First-principles data

Q: What does MACE-MPA-0 (machine-learned potential) give for CdGa4Sb4S (space group R3m) (+1.6% uniaxial strain along [11-20])?
A: The energy relative to the unstrained structure is 1.388 meV/atom and the axial stress under uniaxial loading (tensile positive) is 0.950 GPa.

Q: What does HSE06 hybrid DFT give for AgYO2 (space group P6_3/mmc)?
A: The calculated smallest direct gap is 4.375 eV.